{"compound": "(01-15) ilmenite-type nickel titanate surface", "method": "r2SCAN", "specific surface energy [J/m^2]": 1.22}
{"compound": "Ho5S7", "space_group": "C2/m", "system": "(101) surface", "method": "r2SCAN", "electron work function [eV]": 3.86}